Simulation summary

According to r2SCAN+rVV10 on rev-vdW-DF2 geometries, an ordered monolayer of the phosphonic acid C12H11O3P (R-PO(OH)2 → RPO3H* + ½ H2, R = biphenyl-4-yl) on bare RuAl(110) (3.19 molecules per nm², 2 per cell) (remark: not checked against measurements; r2SCAN+rVV10's magnetism here may be an artefact) has a reaction energy per molecule (from the uncoated surface and the gas, negative if favourable) of -2.71 eV and a work function of the uncoated surface of 4.81 eV.
At the rev-vdW-DF2 level, an ordered monolayer of C6H6O (R-OH → RO* + H*, R = phenyl, H* on a surface anion) on bare rutile TiO2(110) (grafting density 5.23 molecules/nm², 2 per simulation cell) (remark: not checked against measurements; sensitive to the slab's thickness; not every molecule is bonded to the surface; protons moved, so the layer isn't quite the equation's product) shows a reaction energy per molecule (from the uncoated surface and the gas, negative if favourable) of -1.09 eV and a reaction energy per area (from the uncoated surface and the gas, negative if favourable) of -5.7 eV/nm².
At the BEEF-vdW on rev-vdW-DF2 geometries level, an ordered monolayer of the carboxylic acid C13H26O2 (R-COOH → RCOO* + H*, R = dodecyl, H* on a surface anion) on clean wurtzite ZnO(10-10) slab (grafting density 3.98 molecules/nm², 2 per simulation cell) (remark: not checked against measurements) shows a reaction energy per molecule (from the uncoated surface and the gas, negative if favourable) of -2.67 eV.
According to optB88-vdW on rev-vdW-DF2 geometries, an ordered monolayer of the silanetriol C10H7F17O3Si (O-H* + R-Si(OH)3 → O-Si(OH)2R* + H2O, R = 1H,1H,2H,2H-perfluorodecyl) on hydroxylated monoclinic HfO2(001) with 7.6 bridging OH per nm² (grafting density 3.79 molecules/nm², 1 per simulation cell) (remark: not checked against measurements; the silanes aren't cross-linked) has a reaction energy per molecule (from the uncoated surface and the gas, negative if favourable) of -2.39 eV.